Simulation summary

When InGaAlSb₃ [P3m1, No. 156] is calculated with DFT-PBE (remark: without LO-TO splitting), the top optical phonon is 303 cm-1.

We ran DFT-PBEsol on D022 niobium trialuminide (remark: without LO-TO splitting) and found that its top optical phonon is 360 cm-1.